DFT results

When Al5PBi2Sb2 (space group R3m, #160) is calculated with MACE-MPA-0 (machine-learned potential), the Hill-averaged shear modulus G_H is 20.57 GPa, the Young's modulus (Voigt–Reuss–Hill average) is 54.77 GPa, the second-order elastic constant C11 is 83.00 GPa, the second-order elastic constant C12 is 39.13 GPa, the second-order elastic constant C13 is 37.28 GPa and the second-order elastic constant C33 is 94.46 GPa.
When Ca2LaS3 (space group P-3m1, #164) is calculated with PET-OMat-S (machine-learned potential), the Hill-averaged shear modulus G_H is 39.53 GPa, the Young's modulus (Voigt–Reuss–Hill average) is 97.80 GPa, the second-order elastic constant C11 is 111.5 GPa, the second-order elastic constant C12 is 32.34 GPa, the second-order elastic constant C13 is 42.10 GPa and the second-order elastic constant C33 is 101.8 GPa.
We ran MACE-MPA-0 (machine-learned potential) on TaIrAuNi (space group I-4m2, #119) and found that its Hill-averaged shear modulus G_H is 89.29 GPa, its Young's modulus (Voigt–Reuss–Hill average) is 238.4 GPa, its second-order elastic constant C11 is 324.2 GPa, its second-order elastic constant C12 is 215.7 GPa, its second-order elastic constant C13 is 190.9 GPa and its second-order elastic constant C33 is 326.7 GPa.
When AuAg2In (space group I4/mmm) is calculated with PET-OMAD-S (machine-learned potential), the Hill-averaged shear modulus G_H is 26.46 GPa, the Young's modulus (Voigt–Reuss–Hill average) is 73.10 GPa, the second-order elastic constant C11 is 127.2 GPa, the second-order elastic constant C12 is 96.36 GPa, the second-order elastic constant C13 is 84.81 GPa and the second-order elastic constant C33 is 137.4 GPa.
We ran PBEsol on MoRh2Al (space group P4/mmm) and found that its Hill-averaged shear modulus G_H is 142.9 GPa, its Young's modulus (Voigt–Reuss–Hill average) is 360.6 GPa, its second-order elastic constant C11 is 476.5 GPa, its second-order elastic constant C12 is 101.7 GPa, its second-order elastic constant C13 is 187.6 GPa and its second-order elastic constant C33 is 363.9 GPa.
We ran MACE-MPA-0+D3(BJ) (machine-learned potential) on SrZn2TeO6 (space group R-3, #148) and found that its Hill-averaged shear modulus G_H is 42.05 GPa, its Young's modulus (Voigt–Reuss–Hill average) is 111.0 GPa, its second-order elastic constant C11 is 207.3 GPa, its second-order elastic constant C12 is 100.1 GPa, its second-order elastic constant C13 is 55.78 GPa and its second-order elastic constant C33 is 130.2 GPa.
We ran PET-MAD-S 1.6 (machine-learned potential) on TaW2MoAs4 (space group Amm2, #38) and found that its Hill-averaged shear modulus G_H is 106.3 GPa, its Young's modulus (Voigt–Reuss–Hill average) is 268.0 GPa, its isotropic Poisson ratio (VRH) is 0.260, its speed of sound (longitudinal, polycrystalline) is 5.250 km s⁻¹, its transverse acoustic velocity v_T in polycrystalline form is 2.989 km s⁻¹ and its Debye temperature Θ_D from the average sound velocity is 388.8 K.
We ran PET-OMat-S+D3(BJ) (machine-learned potential) on Sr2Ca2Mg2AsP3 (space group Cm, #8) and found that its Hill-averaged shear modulus G_H is 33.56 GPa, its Young's modulus (Voigt–Reuss–Hill average) is 81.53 GPa, its maximum phonon frequency at Γ (simulation cell) is 350.1 cm⁻¹, its energy relative to the composition-weighted average of SrCaMgP2 and SrCaMgAs2 in their Cmc21 forms is 1.256 meV atom⁻¹, its isotropic Poisson ratio (VRH) is 0.215 and its speed of sound (longitudinal, polycrystalline) is 5.346 km s⁻¹.
We ran PBEsol on MgBePH (space group P3m1, #156) and found that its Hill-averaged shear modulus G_H is 47.20 GPa, its Young's modulus (Voigt–Reuss–Hill average) is 116.4 GPa, its second-order elastic constant C11 is 177.9 GPa, its second-order elastic constant C12 is 70.25 GPa, its second-order elastic constant C13 is 28.16 GPa and its second-order elastic constant C33 is 94.48 GPa.
We ran PET-MAD-S 1.6 (machine-learned potential) on RaTe3 (space group P-421m) (remark: doubtful: it relaxed to a cell whose proportions differ from the given one's by over 8%) and found that its Hill-averaged shear modulus G_H is 14.80 GPa, its Young's modulus (Voigt–Reuss–Hill average) is 37.24 GPa, its second-order elastic constant C11 is 44.99 GPa, its second-order elastic constant C12 is 19.81 GPa, its second-order elastic constant C13 is 16.48 GPa and its second-order elastic constant C33 is 36.91 GPa.
When RbKNaSb (space group P63mc, #186) is calculated with PET-OMAD-S (machine-learned potential), the Hill-averaged shear modulus G_H is 8.63 GPa, the Young's modulus (Voigt–Reuss–Hill average) is 21.40 GPa, the second-order elastic constant C11 is 28.79 GPa, the second-order elastic constant C12 is 8.83 GPa, the second-order elastic constant C13 is 6.81 GPa and the second-order elastic constant C33 is 22.14 GPa.
When BeZn4SeTe4 (space group Imm2, #44) is calculated with MACE-MPA-0 (machine-learned potential), the Hill-averaged shear modulus G_H is 22.58 GPa, the Young's modulus (Voigt–Reuss–Hill average) is 58.69 GPa, the isotropic Poisson ratio (VRH) is 0.300, the speed of sound (longitudinal, polycrystalline) is 3.867 km s⁻¹, the transverse acoustic velocity v_T in polycrystalline form is 2.068 km s⁻¹ and the Debye temperature Θ_D from the average sound velocity is 229.1 K.
When Cd2Hg2SeS2Te (space group Pm) is calculated with PBEsol, the Hill-averaged shear modulus G_H is 14.15 GPa, the Young's modulus (Voigt–Reuss–Hill average) is 38.93 GPa, the maximum phonon frequency at Γ (simulation cell) is 262.2 cm⁻¹, the energy relative to the composition-weighted average of Cd2Hg2Se3Te and Cd2Hg2S3Te in their Pm forms is 0.217 meV atom⁻¹, the isotropic Poisson ratio (VRH) is 0.375 and the speed of sound (longitudinal, polycrystalline) is 3.268 km s⁻¹.
We ran SevenNet-0 (machine-learned potential) on MgBeGeSiAs4 (space group I-4, #82) and found that its Hill-averaged shear modulus G_H is 20.26 GPa, its Young's modulus (Voigt–Reuss–Hill average) is 54.85 GPa, its second-order elastic constant C11 is 83.05 GPa, its second-order elastic constant C12 is 54.53 GPa, its second-order elastic constant C13 is 50.88 GPa and its second-order elastic constant C33 is 83.19 GPa.
We ran MACE-MPA-0 (machine-learned potential) on Pd3Si (space group Pm-3m, #221) and found that its Hill-averaged shear modulus G_H is 72.62 GPa, its Young's modulus (Voigt–Reuss–Hill average) is 192.7 GPa, its second-order elastic constant C11 is 253.7 GPa, its second-order elastic constant C12 is 151.3 GPa, its second-order elastic constant C44 is 91.80 GPa and its isotropic Poisson ratio (VRH) is 0.327.
We ran PET-OMat-S (machine-learned potential) on NiCo3GeSi3 (space group R3) and found that its Hill-averaged shear modulus G_H is 89.50 GPa, its Young's modulus (Voigt–Reuss–Hill average) is 232.1 GPa, its second-order elastic constant C11 is 319.4 GPa, its second-order elastic constant C12 is 128.3 GPa, its second-order elastic constant C13 is 126.8 GPa and its second-order elastic constant C33 is 310.6 GPa.